When BaSnF₄ (space group P4/nmm) is calculated with PBEsol+D3, the calculated band-gap energy is 3.4 eV.

We ran DFT-PBEsol on tetragonal Y$_{2}$Pt$_{2}$SnGe (space group #115) and found that its calculated band-gap energy is 0.0 eV.